Computed values

Calculations on rhombohedral Ta6InCl18 [R-3] with DFT-r2SCAN yield a mean Bader charge (In) of 1.76 e, a mean Bader charge (Ta) of 1.51 e and a mean Bader charge (Cl) of -0.60 e. Calculations on trigonal Al7Ag12Sc2 [P-3] with DFT-r2SCAN yield a mean Bader charge (Sc) of 1.44 e, a mean Bader charge (Ag) of -0.68 e and a mean Bader charge (Al) of 0.75 e. With DFT-r2SCAN, we obtain for CoNi14Ga [Amm2] a mean Bader charge (Co) of 0.12 e, a mean Bader charge (Ni) of -0.04 e and a mean Bader charge (Ga) of 0.41 e. Calculations on Sc2VGaN [P4/mmm] with DFT-r2SCAN yield a mean Bader charge (Sc) of 1.53 e, a mean Bader charge (V) of 0.79 e, a mean Bader charge (Ga) of -1.86 e and a mean Bader charge (N) of -1.98 e. With r2SCAN+rVV10, we obtain for triclinic C26H34Ag2N10O6 [P-1] a mean Bader charge (Ag) of 0.64 e, a mean Bader charge (C) of 0.50 e, a mean Bader charge (O) of -1.23 e, a mean Bader charge (N) of -1.31 e and a mean Bader charge (H) of 0.18 e. Calculations on orthorhombic Al3Cu2NiTiSc2 [Amm2] with DFT-r2SCAN yield a mean Bader charge (Sc) of 1.53 e, a mean Bader charge (Ti) of 1.32 e, a mean Bader charge (Ni) of -3.09 e, a mean Bader charge (Cu) of -2.02 e and a mean Bader charge (Al) of 0.92 e. With r2SCAN+rVV10, we obtain for monoclinic SnIn2LaTe4 [P2/m] a mean Bader charge (La) of 1.67 e, a mean Bader charge (In) of 0.61 e, a mean Bader charge (Sn) of 0.67 e and a mean Bader charge (Te) of -0.89 e. With r2SCAN+rVV10, we obtain for triclinic C10H11N3O2 [P-1] a mean Bader charge (C) of 0.13 e, a mean Bader charge (H) of 0.10 e, a mean Bader charge (O) of -0.54 e and a mean Bader charge (N) of -0.46 e. Calculations on La4SbAs3 [Pmmm] with r2SCAN+rVV10 yield a mean Bader charge (La) of 1.66 e, a mean Bader charge (Sb) of -1.56 e and a mean Bader charge (As) of -1.69 e. With DFT-r2SCAN, we obtain for HfZrTiNi3PdAs4 [Pm] a mean Bader charge (Hf) of 1.69 e, a mean Bader charge (Zr) of 1.59 e, a mean Bader charge (Ti) of 1.43 e, a mean Bader charge (Ni) of -0.17 e, a mean Bader charge (Pd) of -0.61 e and a mean Bader charge (As) of -0.90 e. With DFT-r2SCAN, we obtain for hexagonal SnZnMg [P63mc] a mean Bader charge (Mg) of 1.55 e, a mean Bader charge (Zn) of -0.51 e and a mean Bader charge (Sn) of -1.04 e. Calculations on Zr3Fe8Ga [P3m1] with DFT-r2SCAN yield a mean Bader charge (Zr) of 1.38 e, a mean Bader charge (Fe) of -0.49 e and a mean Bader charge (Ga) of -0.18 e.